Calculated properties

According to r²SCAN, Ca3GaAlSn2 in Imm2, orthorhombic has a Fermi-level density of states of 0.26 per eV per atom.
At the r²SCAN level, SrSc2Pd9 in R-3m, rhombohedral shows a mean Bader basin volume V_Bader of Sr of 17.4 Å^3, a mean Bader basin volume V_Bader of Sc of 12.0 Å^3 and a mean Bader basin volume V_Bader of Pd of 19.1 Å^3.
According to r²SCAN shifted to the HSE06 gap, BaTbPuO6 in P-31c, trigonal has an ordinary refractive index at 589 nm of 2.18 and a n_c(589 nm) of 2.01.
At the r²SCAN level, GeIrS in P2_1/c, monoclinic shows a ΔE_f of -0.5 eV/atom.
According to r²SCAN, La2Pt4In3Si in P-4m2, tetragonal has a maximum ρλ over the transport axes of 31.0 ×10⁻¹⁶ Ω m².
At the r²SCAN+SOC level, ordered CsI0.25Br0.75 in Cmmm, orthorhombic shows a valence-band spin splitting Δ_v of 0.00 meV, a valence-band spin-splitting coefficient α of 0.00 eV Å, an energy separation of the spin-split conduction bands of 0.00 meV and a linear spin-splitting coefficient of the conduction band of 0.00 eV Å.
At the r²SCAN+U shifted to the HSE06 gap level, LuFePoO6 in P-31c, trigonal shows an ordinary refractive index at 589 nm of 2.30 and a n_c(589 nm) of 2.17.
According to r²SCAN, Ti4ZnAlO2 in P-6m2 has a bulk elastic modulus of 161 GPa.
According to r²SCAN+U+rVV10, HgMnCl6 in R-3m has a ΔE_f of -0.8 eV/atom.
At the r²SCAN level, Ba2ZnGa3Sn4 in P-4m2, tetragonal shows a CIELAB lightness of 82, an a* of -3, a b* value of 0.00 and a C* (CIELAB color) of 3.
According to r²SCAN, SrCaPt4 in F-43m has a bulk elastic modulus of 139 GPa.
At the r²SCAN level, La2Mg4IrAg in Amm2, orthorhombic shows a volume of 24 Å3/atom.